DFT results

Q: What does HSE06 give for F on O's site in alpha-Al2O3 (R-3c) (net spin 1 μB at charge 0 and 0 μB at charge -1) (remark: one charge is never the lowest (negative U); it has rearranged away from the named sites; one vibration describes it poorly; from an extrapolated curve; such values missed their lab check)?
A: The mean number of phonons emitted (Huang–Rhys factor) on relaxing in charge state -1 from the charge 0 geometry is 46.